Simulation summary

| compound | space group | case | method | remark | result |
|---|---|---|---|---|---|
| SnCdCu2 | P-6m2 | +2.4% biaxial strain in the (11-20) plane, other dimensions held | GGA-PBE | - | DOS within ~0.2 eV of E_F 0.480 states/eV per atom; mean Fermi velocity ⟨v_F⟩ 9.324 10⁵ m/s; mean biaxial stress (tension positive) 3.322 GPa |
| CdAl2Te4 | Fd-3m | - | GGA-PBE | without LO-TO splitting | top zone-centre optical mode 307 cm^-1 |
| InHgO2 | R-3m | - | GGA-PBEsol | - | theoretical VBM–CBM gap 0.00 eV |
| SnPb3O4 | I4mm | - | rev-vdW-DF2 | - | ΔE relative to the P4mm configuration -12.76 meV per atom |
| Ga4Cl7 | R-3m | at 4 GPa | r2SCAN meta-GGA | - | relative change in volume ΔV/V_0 -15.43 % |
| AlIn2ScO6 | Cm | on the lattice of ScGa2AlO6 | GGA-PBE | - | average nearest-neighbor distance 1.939 Å; mean distance between the indium site and the 4 closest atoms 2.050 Å |
| Hf8C3N3 | C2/m | - | GGA-PBEsol | - | enthalpy of formation -1.29 eV/atom |
| Rh3OsB8 | Amm2 | -1.6% biaxial strain in the (001) plane | DFT-LDA | - | maximum first-shell Os–neighbour separation r_max 2.233 Å; out-of-plane strain normal to (001) 0.807 % |
| Hg3S2Te | C2 | P1 order with 13% unlike pairs | PBEsol+D3(BJ) | doubtful: it includes the strain energy of another functional's geometry | enthalpy of formation -0.18 eV/atom |
| MnPS3 | - | sheet, on the lattice of MnPSe3 | DFT-LDA | - | net spin moment 0.90 μB per atom |
| Cd6SeSTe4 | P3 | +2.4% uniaxial strain along [1-100], other dimensions held | GLLB-SC | - | theoretical minimum direct energy gap 0.950 eV |
| CoNi3Cu8 | Pm-3m | - | revPBE | - | DOS within ~0.4 eV of E_F 0.864 states/eV per atom; near-E_F spin polarization -24.34 %; highest spin moment of any atom 1.646 Bohr magnetons |